Calculated properties

orthorhombic LaBr₂Cl (Cmcm, orthorhombic) / HISS / cell volume per atom 33.1 A^3/atom
tetragonal Y₂TeSe₃ (P4̄m2, tetragonal) / SevenNet-0 (machine-learned potential) / formation energy per atom -1.49 eV per atom
tetragonal YZr₂Al (P4/mmm, tetragonal) / HSE06 / cell volume per atom 22.6 A^3/atom
tetragonal Ga₄PAs₂Sb (P4̄m2, tetragonal) / WC / theoretical band gap 0.27 eV
L12 Ni3Sn (Pm-3m) / vdW-DF3-opt1 / density of states within about 0.2 eV of the Fermi energy 0.688 states/eV per atom / average band velocity magnitude at EF 1.495 10⁵ m/s
orthorhombic Ga₄PSb₃ (Amm2, orthorhombic) / r²SCAN / minimum optical phonon frequency ω_min at the Γ point (imaginary modes negative) 46.21 1/cm / mean phonon thermal conductivity κph at a temperature of 300 K 18.57 W/mK / Tr(κL)/3 at 300 K with zero isotopic mass variance 18.96 W/mK
monoclinic Ag₃AlGa₂O₆ (C2/m, monoclinic) / MACE-MPA-0 (machine-learned potential) (remark: without LO-TO splitting) / highest phonon wavenumber at q = 0 (without LO–TO splitting) 620 1/cm
defect chalcopyrite MnGa₂S₄ / LDA / maximum atom-resolved spin moment 4.489 μ_B
orthorhombic MgScAlO₄ (Imma, orthorhombic) / GW (G₀W₀@r2SCAN) / theoretical band gap 6.92 eV
monoclinic Rb₂H₂Te (C2/c, monoclinic), -0.8% biaxial strain in the (100) plane / DD-RSH-CAM / theoretical Eg^dir 4.897 eV
tetragonal ZrNi₆Al (P4/mmm, tetragonal) / LDA / density of states within about 0.2 eV of the Fermi energy 0.756 states/eV per atom
tetragonal Al₅AsSb₄ (I4̄, tetragonal) / HLE17 / conduction-band effective mass 0.10 m_0
monoclinic KNaNb₂O₆ (Pm, monoclinic) / DD-PBE0 / theoretical Eg^dir 4.123 eV
hexagonal FrLuS₂ (P6₃/mmc, hexagonal), on the lattice of FrLuSe2 / DD-r2SCANH / theoretical band gap 3.68 eV
Ti3TaO (Pm-3m) / MS2 / theoretical band gap 0.00 eV
orthorhombic BaMg₂O₃ (Immm, orthorhombic) / r²SCAN / formation energy per atom -2.86 eV per atom
tetragonal Rb₂TaSBr₅ (I4mm, tetragonal), on the lattice of Cs2TaSBr5 / DD-r2SCANH / theoretical Eg^dir 4.268 eV
tetragonal MgCdS₂ (I4₁/amd, tetragonal) / GAM (remark: doubtful: it includes the strain energy of another functional's geometry) / formation energy per atom -0.63 eV per atom
PdTe2 (P-3m1), -1.5% uniaxial strain along [0001] / PBEsol+DMFT / theoretical band gap 0.00 eV [experimental value: unstrained PdTe2 (C6, P-3m1): band gap = 0 eV (a metal, no gap)]
monoclinic Au₂SiSe₃ (Cc, monoclinic) / PBEsol (remark: doubtful) / conduction-band effective mass 0.44 m_0
monoclinic Sr₄As₂ClBr (P2/m, monoclinic) / HSE12s / theoretical Eg^dir 2.001 eV
rhombohedral RbLi₂AsBr₆ (R3̄, rhombohedral) / GAM / average electronic part of the relative permittivity 3.483 / mean long-wavelength refractive index 1.866 / double refraction (ne − no) -0.251
tetragonal Ca₂MoInN (P4/mmm, tetragonal) / PBEsol / density of states within about 0.2 eV of the Fermi energy 0.821 states/eV per atom / spin polarisation in the vicinity of the Fermi level -44.02 % / VRH shear modulus G 50.00 GPa / Hill-averaged Young's modulus 124.1 GPa / single-crystal elastic constant C11 139.5 GPa / single-crystal elastic constant C12 0.56 GPa
cubic Co₃NiRu₄ (Im3̄m, cubic) / HSE06 / theoretical band gap 0.00 eV